Formula	Symmetry	Case	Functional	Result	observed
zirconium(III) nitride(10-10)	P6_3/mmc	thickness t = 11.0 Å	DFT-PBEsol	average nearest-neighbor distance 2.235 Å; film thickness (nucleus to nucleus) 9.610 Å; minimum nearest-neighbour distance 2.190 Å	-
Nb4N5(001)	I4/m	thickness t = 8.6 Å	DFT-PBEsol	E_vac − E_F 3.47 eV	-
ScLuLa2O6	R3	-	mBJ	hole effective mass (harmonic mean over directions) 1.504 m₀	-
HPbOBr	Pnma	(100) surface, 10.9 Å film	DFT-PBEsol	valence band maximum below the vacuum level 6.54 eV	-
spinel magnesium cobaltite	-	v(Co)^{0}, simulation box of 28 atoms	DFT-PBEsol	total magnetization of the cell 2.998 μ_B; max. atomic spin moment m_s 0.409 μ_B	-
ordered Mg0.5Zn0.5O	P3m1	Ga(Zn) (site 1 of 2), 1/8 substitution	PBE+D3(BJ)	computed maximum bandgap in the neighbourhood of the Fermi energy 1.440 eV; computed energy gap between occupied and unoccupied states 0.000 eV	Mg0.5Zn0.5O (alloy): band gap 4.5 eV (film, metastable solid solution)
ZnNiCaP2	I-4m2	Pt(Ni), 1/5 substitution	DFT-PBEsol	electronic density of states near the Fermi level (within about 0.4 eV) 0.388 states/eV per atom	-
2H-WSe2	P63/mmc	neutral W vacancy, under +0.8% of biaxial strain in the (0001) plane, 24-atom cell, Se-rich	SevenNet-l3i5+D3(BJ) (machine-learned potential)	ΔE_f 1.31 eV	-